Simulation summary

LDA predicts that β-NaN₃ has an atomic volume of 13.3 Å^3/atom.